First-principles data

1. La3SeS2 [Immm]: PET-OMAD-S (machine-learned potential) energy of formation -2.0 eV per atom
2. rhombohedral Ti₃HfCN₃ [R3m], Bi at the Hf position (Bi_Hf), 1 in 4: PET-OMat-S (machine-learned potential) substitution energy 7.9 eV
3. AlB3P4 [P-43m]: DFT (PBEsol) volume 14 Å³ per atom
4. tetragonal TiPd₂Zn (110) [P4/mmm], 9.1 Å film: DFT (PBEsol) work function 4.4 eV
5. Ga4AlP2As3 [Cm], Sb substituting for As (site 2 of 3), 1 in 9: DFT (LDA) substitution energy 0.7 eV
6. orthorhombic TiPdSi₂ [Pmn2₁], neutral Pd-on-Ti antisite defect (Pd_Ti), 32-atom cell: DFT (r2SCAN) density of states within about 0.4 eV of the Fermi level 0.383 states/eV per atom
7. orthorhombic ordered Ge₀.₅Si₀.₅O₂ [Cmmm], neutral Ge-on-Si antisite defect (Ge_Si), 24-atom cell: PBE0 theoretical widest gap near the Fermi level 5.778 eV, theoretical gap between filled and empty levels 5.778 eV
8. common salt (NaCl): SevenNet-l3i5 (machine-learned potential) bulk modulus 25 GPa [observed: bulk modulus 24 GPa (300 K)]